Simulation summary

According to ωB97X-D3(BJ), gaseous OsCp⁻ (triplet, anion of: (cyclopentadienyl)osmium) (remark: a ground state's spin is unsure) has a shortest distance from the central osmium atom to a ligand carbon atom of 2.112 Å and a maximum Os–C distance (central atom to ligand) of 2.183 Å.